| Crystal | Space group | Case | Functional | Remark | Magnetic moment [μB/atom] |
|---|---|---|---|---|---|
| TiAl<sub>3</sub>O<sub>6</sub> (titanium aluminum oxide) | R3 | - | WC | - | 0.1 |
| ZrVAs<sub>2</sub>Cl<sub>2</sub> | Pm | 2D form, 2L | PBE+D3(BJ) | - | 0.2 |
| CrF<sub>2</sub> (chromium fluoride) | P2<sub>1</sub>/c | (010) face, 6.9 Å thin film | PBEsol+U | - | 1.3 |
| Hf<sub>3</sub>VO<sub>8</sub> (hafnium vanadium oxide) | C222 | - | LDA | - | 0.1 |
| Co-Cu compound CoCu | P-3m1 | - | PBEsol | - | 0.8 |
| Pd-Ni compound PdNi<sub>3</sub> | - | thin (110)-oriented layer, around 8 Å thick, {111} surface in the parent cubic setting, substitutional Au on the outermost Pd sites | r²SCAN | - | 0.6 |
| WHfMoReSe<sub>8</sub> | Pmm2 | - | LDA | - | 0.0 |
| MnP-type CoAs (010) | - | 3.5 Å thin film | PBE | - | 0.0 |
| CdNi<sub>2</sub>O<sub>4</sub> (cadmium nickel oxide) | I4<sub>1</sub>/amd | - | MS2 | - | 0.3 |
| Co (111) | Fm-3m | 6.0 Å thin film | PBEsol | - | 1.7 |
| CoFe | - | (100) film, about 8 Å thick, with Ru for the outermost Fe | LDA | - | 2.0 |
| L12 Fe<sub>3</sub>Pt (111) | - | 8.6 Å thin film | PBE | - | 2.2 |
| Y-Fe-Ni-Pt compound YFeNi<sub>3</sub>Pt | P-6m2 | - | PBEsol | - | 0.6 |
| Ti2FeCo | P4/mmm | - | PBE | - | 0.2 |
| MnI<sub>2</sub> (manganese iodide) | P-3m1 | 2D form, layer number N = 1 | rev-vdW-DF2 | not the ground state | 1.7 |
| Fe-Co-Ni compound Fe<sub>2</sub>CoNi | Cm | (010) face, 3.8 Å thin film | LDA | - | 2.0 |
| Nb | - | thin (110)-oriented layer, thickness ~12 Å, Fe replacing the outermost Nb atoms | PBEsol | - | 0.9 |
| Heusler Co2MnSi | Fm-3m | (110) surface, 5.9 Å film | PBEsol | - | 1.0 |
| Tl<sub>2</sub>VCS (11-20) | P-6m2 | 6.8 Å thin film | r²SCAN+rVV10 | doubtful | 0.2 |
| Rh-Co-Ni compound RhCo<sub>4</sub>Ni<sub>2</sub> | R3m | (11-20) face, 5.1 Å thin film | PBE | - | 1.4 |
| Rh-Co compound RhCo | P6<sub>3</sub>/mmc | (10-10) face, 4.5 Å thin film | PBEsol | - | 1.3 |
| CsVBr<sub>3</sub> (cesium vanadium bromide) | P6<sub>3</sub>/mmc | (11-20) face, 14.9 Å thin film | HSE06 | not the ground state | 0.6 |
| MnPtAs | F-43m | - | PBE | - | 1.3 |
| VNbO<sub>4</sub> (vanadium niobium oxide) | Pmma | - | PBEsol+U | - | 0.3 |
| Ni-Cu compound NiCu | C2/m | (110) face, 7.1 Å thin film | PBEsol | - | 0.2 |
| Co-Ni-Cu compound CoNi<sub>2</sub>Cu<sub>3</sub> | Pmmm | (110) face, 6.2 Å thin film | PBEsol | - | 0.5 |
| BaCuF<sub>4</sub> (barium copper fluoride) | Cmc2<sub>1</sub> | (010) face, 7.1 Å thin film | PBEsol | doubtful | 0.1 |
| Mn2AlAs | P21 | (100) surface, 14.1 Å film | r²SCAN | - | 1.4 |
| Ti3Pb | - | (0001) film, about 10 Å thick, with In for the outermost Pb | PBEsol | - | 0.3 |
| hexagonal FeSe | P6<sub>3</sub>/mmc | - | PBE | - | 1.2 |
| TiNbO4 | I-4m2 | (100) surface, 7.9 Å film | PBE | - | 0.0 |
| Mn3Pd2Au | Cmmm | (010) surface, 6.0 Å film | PBE | - | 2.2 |